Computed values

NiSi2 on BeTe(110) by r²SCAN → areal energy density of the interface 1.07 J/m2
largely disordered CuTi on amorphous HfO2 with 4.5 O/nm² between them by r2SCAN with HSE06 band edges (remark: a learned potential made the glass; doubtful) → Φ$_{Bp}$ 4.226 eV